IrInO4 (space group P21/c)
functional: SevenNet-l3i5 (machine-learned potential)
atomic volume: 12.2 Å³/atom

Sr2AgAuO4 (space group C2/m), +0.5% biaxial strain in the (100) plane
functional: r²SCAN
atomic volume: 15.7 Å³/atom